InGaZnO4 in a low-density amorphous state at 5.24 g/cm³, O atom (bonded to 2 In and 2 Zn; 3.34 Å from the defect) at interstitial H (charge -1; as a hydroxyl; nearest metals Ga at 2.4 Å, Zn at 2.8 Å, In at 2.9 Å, Ga at 3.0 Å and Ga at 3.2 Å) by HSE06 on r2SCAN geometries (remark: such values missed their lab check; a learned potential made the glass; it may ionize in a larger cell; metals trap two of the electrons, and in HSE06 such forms are almost never as stable as charge +1; includes a lasting rearrangement of the glass) -> oxygen-17 quadrupolar coupling C_Q 2.67 MHz